Relaxed structures from a DFT study of interstitial O near the interface of amorphous La2O3 on amorphous SiO2

They can include metastable forms and reference structures, such as a clean host or a free molecule. Learned potentials proposed many of the starting structures, and made any amorphous part.

A periodic cell (La72O249Si70, charge -2), relaxed in HSE06:
391
Lattice="11 11 0 -11 11 0 0 0 26.0342" pbc="T T T"
Si 1.362 3.869 0.062
La -6.144 10.43 0.126
La 4.867 10.46 0.083
Si 1.379 14.845 0.084
O 5.682 8.111 0.216
O -5.31 8.099 0.271
O 0.995 19.152 0.343
O 0.976 8.161 0.351
La -9.705 11.863 0.507
La 1.31 11.852 0.499
O -3.612 10.785 0.578
O 7.379 10.806 0.552
La -2.309 3.004 0.805
O 0.096 3.236 0.837
O -1.045 11.386 0.835
La -2.287 13.985 0.805
O 2.706 3.323 0.858
O 9.947 11.37 0.862
O 0.111 14.215 0.858
O 2.719 14.269 0.869
La -0.676 6.433 0.958
La -0.657 17.419 0.957
O -8.025 10.495 1.136
O 2.997 10.476 1.106
La 2.813 6.959 1.418
O -4.86 14.249 1.528
O 6.146 14.249 1.545
La 2.825 17.992 1.462
O -2.214 4.922 2.245
O -2.191 15.891 2.246
La 7.201 8.918 2.365
O -5.635 10.568 2.431
O 5.369 10.556 2.419
O -1.531 8.215 2.536
La -3.804 8.937 2.477
O -1.611 19.075 2.505
O 0.913 6.109 2.615
O 0.905 17.195 2.663
O -2.417 12.978 2.842
La -4.536 16.291 2.795
La -4.534 5.247 2.856
O 4.078 5.622 2.924
O 8.626 13.024 2.852
O 4.094 16.596 2.939
O -9.747 11.941 2.954
O 1.282 11.864 2.954
O -7.924 8.315 3.341
La -0.966 10.981 3.294
La 10.041 11.03 3.344
La 2.643 3.749 3.377
O 2.835 8.267 3.364
La -4.655 12.505 3.396
La 2.727 14.716 3.394
La -7.909 10.617 3.521
La 3.138 10.577 3.485
La 6.43 12.411 3.514
O -4.598 7.413 4.027
O 6.343 7.455 3.965
O 4.15 13.149 4.129
O -6.911 13.208 4.073
O 7.857 10.193 4.197
La -1.481 3.79 4.328
La 0.092 7.503 4.256
O -3.126 10.213 4.321
La -1.473 14.796 4.328
La -0.096 18.42 4.325
O -4.091 15.045 4.536
O 6.96 14.967 4.597
O 0.331 20.689 4.766
O 0.898 3.557 4.925
La 3.976 7.064 4.948
O 0.286 9.734 4.896
O 0.962 14.527 4.879
La -7.022 7.026 4.967
O -0.937 12.541 5.038
O -1.034 1.539 5.156
O 3.478 4.832 5.583
O -1.027 5.763 5.629
O 3.527 15.764 5.602
O -4.658 12.444 5.708
O -0.955 16.603 5.666
O 6.402 12.29 5.832
La 1.159 12.417 5.842
La 7.346 8.596 5.948
La 1.101 1.451 5.956
O 2.96 10.662 5.977
O -8.132 10.759 6.014
O 1.746 18.221 5.963
O 1.759 7.303 6.059
La -3.703 8.559 6.059
La -5.735 14.42 6.128
La 5.299 14.349 6.179
La -2.575 11.962 6.489
La 1.348 5.084 6.75
La 1.35 16.033 6.735
O 5.189 8.142 6.806
O -5.85 8.176 6.813
La 8.514 11.944 6.82
La 1.232 20.294 6.972
La 1.308 9.375 7.066
O -1.849 18.935 7.193
O -2.308 14.088 7.492
O -2.305 3.16 7.58
O -3.757 10.306 7.61
O 10.583 10.911 7.634
O -0.438 11.034 7.636
La -2.284 5.633 7.741
O -2.252 7.928 7.725
O 7.345 10.117 7.736
La -6.26 10.496 7.719
La 4.839 10.488 7.696
O 1.325 2.798 7.82
O 1.416 13.729 7.75
O -4.788 4.983 8.023
La -2.253 16.735 7.992
O -4.798 15.906 8.093
O -6.136 12.998 8.212
O 4.958 12.999 8.282
O -0.156 5.314 8.59
O -8.251 9.639 8.606
O -0.117 16.267 8.635
O 2.765 9.982 8.691
O 2.843 5.437 8.778
O 2.872 16.387 8.849
La 4.784 6.732 8.991
La -6.229 6.824 9.028
La -1.781 9.795 9.117
La -4.062 13.86 9.13
La -1.717 20.277 9.139
La -0.536 13.856 9.188
La 6.926 14.05 9.268
La -0.542 3.04 9.374
La 3.098 13.893 9.383
La -7.915 13.984 9.367
O -5.82 9.148 9.749
O 5.111 9.095 9.765
O -2.194 12.29 9.914
O 8.735 12.571 10.011
O -2.494 4.603 10.091
O -2.426 15.252 10.062
O -2.644 18.283 10.076
La 1.129 6.226 10.362
O -0.021 8.615 10.376
La 1.24 17.066 10.421
O 0.316 19.572 10.554
O 1.117 14.659 10.703
O 1.161 3.809 10.797
La -8.343 9.765 10.83
O -8.491 12.216 10.816
La 2.98 9.857 10.898
O 2.673 12.25 10.992
O 5.849 6.453 11.098
O -4.947 6.586 11.1
O 3.208 18.312 11.073
O 3.077 7.298 11.155
O -2.631 9.872 11.369
O 8.564 9.923 11.376
La 6.535 8.715 11.469
O -4.578 13.376 11.459
O -6.927 14.777 11.51
O 4.066 14.84 11.549
O 6.465 13.555 11.57
La -4.722 8.885 11.66
La -3.055 16.483 11.797
La -3.115 5.344 12.109
O -0.715 6.083 12.056
La -2.526 12.238 12.12
La 8.411 12.138 12.16
O -6.283 10.501 12.436
O 5.116 10.576 12.355
Si -5.665 14.171 12.351
Si 5.285 14.219 12.438
La 1.983 2.565 12.546
La -0.82 8.828 12.518
La 1.934 13.688 12.573
La -0.745 19.787 12.616
La 4.231 6.104 12.772
O -0.048 12.494 12.832
La 4.188 17.156 12.787
O -0.036 1.513 12.999
O 1.517 9.651 12.986
O -9.492 9.729 13.088
O -2.209 14.465 13.111
O -5.033 15.436 13.105
O 1.889 16.227 13.052
O -2.26 3.36 13.241
O 0.009 6.609 13.183
O -2.835 7.59 13.334
O -6.41 13.068 13.349
O 5.851 15.481 13.261
O -2.739 18.588 13.346
O 4.569 13.061 13.378
O 2.025 4.897 13.534
Si 4.815 11.454 13.648
Si -6.32 11.468 13.695
Si 0.463 16.806 13.67
O 5.75 7.698 13.769
O -5.328 7.713 13.901
O -1.504 10.738 13.911
O 9.486 10.683 13.961
Si 0.734 5.509 14.221
O 3.415 11.017 14.349
Si -0.412 11.849 14.284
Si -0.453 0.799 14.399
Si 2.024 10.176 14.403
Si 7.165 7.759 14.534
Si -8.995 10.232 14.521
O -7.715 11.247 14.504
O -0.206 15.514 14.508
Si -3.868 7.749 14.575
O -4.953 11.301 14.594
Si -1.541 14.577 14.56
Si -1.648 3.454 14.708
O -0.346 4.441 14.724
O 6.105 11.407 14.669
O 0.918 11.22 15.027
O 0.929 17.838 14.958
O -1.061 13.107 15.129
O -10.179 11.14 15.202
O -1.16 2.008 15.278
O 7.347 9.173 15.332
O 1.043 6.566 15.413
O -8.528 8.935 15.391
O 2.324 8.89 15.367
O -3.623 9.153 15.374
O 3.513 17.404 15.44
O 3.664 6.507 15.555
O -2.658 15.166 15.613
O -2.784 4.079 15.697
O -3.565 6.598 15.695
O -3.575 17.648 15.699
Si 2.191 18.393 15.762
Si 2.308 7.399 15.938
Si -4.302 10.517 15.862
Si 6.715 10.53 15.892
O -5.278 15.792 16.225
O 5.642 15.807 16.229
Si -3.674 16.182 16.337
Si -3.76 5.162 16.381
O -3.209 11.433 16.64
Si 4.232 16.472 16.608
Si 4.348 5.49 16.674
O 7.815 11.368 16.75
O -5.519 10.204 16.884
O 5.471 10.205 16.889
O 3.193 4.4 17.016
O 3.125 15.348 16.972
O 2.085 18.378 17.386
O 2.259 7.475 17.546
O 1.048 2.939 17.743
O 1.033 13.864 17.725
O -3.278 16.186 17.931
O 4.481 17.457 17.866
O -3.358 5.185 17.971
O 4.625 6.431 17.967
Si -2.687 12.171 17.972
Si 8.351 12.176 18.035
O -1.074 12.336 18.048
O -1.038 1.375 18.079
O -3.377 13.623 18.149
Si 2.441 3.608 18.208
O 7.629 13.617 18.174
Si 2.416 14.553 18.182
Si -5.786 9.888 18.434
Si 3.332 18.463 18.423
Si 5.303 9.933 18.461
Si 3.516 7.46 18.564
O -7.069 8.937 18.57
O 3.467 13.416 18.628
Si -0.183 2.581 18.742
O 4.087 8.935 18.729
O -7.532 13.46 18.679
Si -0.196 13.52 18.724
O -1.178 3.856 18.898
Si -2.801 3.964 18.879
O -1.162 14.811 18.898
Si -2.778 14.958 18.857
O 6.677 9.254 19.018
O -4.452 9.182 19.067
O -6.128 11.267 19.208
O 4.946 11.311 19.232
O -3.101 11.367 19.3
O 1.985 4.609 19.408
O 7.994 11.433 19.418
O 1.98 15.534 19.406
Si -7.178 12.335 19.78
Si 3.844 12.347 19.773
O 2.866 17.945 19.854
O 3.037 6.929 19.979
Si -3.364 9.956 19.995
Si 7.704 9.988 20.029
O 0.417 2.187 20.206
O -1.921 9.249 20.232
O -8.521 11.567 20.244
O 0.409 13.118 20.182
O 9.125 9.248 20.261
O 2.519 11.553 20.254
O -3.294 4.067 20.414
O -3.28 15.067 20.391
Si 2.522 16.538 20.549
Si 2.558 5.53 20.602
O -6.516 13.125 21.03
O 4.463 13.2 21
O 3.844 4.742 21.144
Si -9.836 12.033 21.078
Si 1.179 11.992 21.069
O 3.856 15.834 21.11
O 0.315 8.172 21.223
O 0.149 10.764 21.163
O 0.373 19.221 21.231
O 0.122 21.821 21.192
Si -0.71 9.415 21.321
O -4.13 10.206 21.385
O 6.872 10.167 21.393
Si -0.677 20.437 21.352
O 1.527 5.945 21.785
O 1.504 16.937 21.753
Si -6.527 14.483 21.899
Si 4.442 14.553 21.877
Si -3.497 3.825 21.993
Si -3.467 14.824 21.974
O 2.891 19.098 22.245
Si 1.343 7.498 22.283
O 2.837 8.165 22.256
O -5.045 14.88 22.327
O 5.926 14.91 22.342
Si 1.374 18.488 22.274
O 1.696 12.547 22.501
O -9.289 12.562 22.507
O -2.934 13.371 22.49
O 8.031 13.366 22.494
O -2.793 4.994 22.832
O -1.426 9.449 22.755
O -2.775 16.005 22.808
O -1.4 20.445 22.782
Si -4.672 10.123 22.873
Si 6.341 10.085 22.884
O -6.22 9.701 23.038
O 4.787 9.688 23.068
O 3.567 14.31 23.213
O -7.373 14.256 23.257
Si -7.105 8.402 23.453
Si 3.869 8.402 23.455
O 6.424 11.532 23.591
O -4.603 11.576 23.569
O -3.81 9.044 23.701
O 7.204 8.992 23.692
O -6.096 7.212 23.831
O 4.861 7.185 23.8
O 0.838 7.774 23.784
Si -8.489 13.158 23.796
Si 2.505 13.173 23.774
O 0.875 18.768 23.776
Si -2.233 8.722 23.926
Si -3.426 12.672 23.887
Si 7.574 12.659 23.896
Si -2.215 19.704 23.938
O -1.993 7.148 23.965
O -1.945 18.135 23.985
Si -2.671 5.703 24.281
Si -2.655 16.695 24.269
O -2.205 11.864 24.598
O 8.819 11.881 24.604
O 1.414 2.993 24.66
O 1.411 13.978 24.672
O -7.928 8.74 24.818
O 3.056 8.719 24.83
O -10.054 10.328 24.788
O 0.952 10.331 24.784
O -7.63 12.277 24.832
O 3.397 12.298 24.79
O -4.012 13.734 24.912
O 6.977 13.716 24.919
O -4.111 17.021 24.927
O -4.118 6 24.974
Si 1.351 8.825 24.982
Si 1.366 19.826 24.978
Si -5.475 6.833 25.309
Si 5.523 6.833 25.268
O -1.802 15.921 25.346
O -1.793 4.944 25.351
O -1.822 9.31 25.364
O 9.165 9.31 25.378
La -6.136 14.467 25.77
La 4.871 14.478 25.79
Si -2.179 10.82 25.893
Si 8.826 10.83 25.894
O 1.368 5.445 25.953
O 4.591 5.752 26.014
O 1.397 16.42 26
O 4.566 16.759 26.026
